VFeNiRu [Pmmm, no. 47] by DFT-r2SCAN => electrons per atom (filled shells, V 3d) 3.9, band centre from the Fermi level (filled shells, V 3d) -2.33 eV, electrons per atom (filled shells, Fe 3d) 6.6, band centre from the Fermi level (filled shells, Fe 3d) -3.00 eV, electrons per atom (filled shells, Ni 3d) 8.8, band centre from the Fermi level (filled shells, Ni 3d) -2.07 eV
ScMgGa₂ [Cmcm, no. 63] by DFT-r2SCAN => electrons per atom (filled shells, Sc 3d) 1.9, band centre from the Fermi level (filled shells, Sc 3d) -1.56 eV, electrons per atom (filled shells, Ga 4s) 1.2, band centre from the Fermi level (filled shells, Ga 4s) -6.50 eV, electrons per atom (filled shells, Ga 4p) 2.8, band centre from the Fermi level (filled shells, Ga 4p) -2.60 eV